DFT (r2SCAN) predicts that the Cl-O pair (Cl on Cu's site and interstitial O) in Cu in Fm-3m (108-site supercell, 2.57 Å apart, sharing no host neighbours, O beside 5 Cu) has a nearest O–Cu separation of 1.91 Å.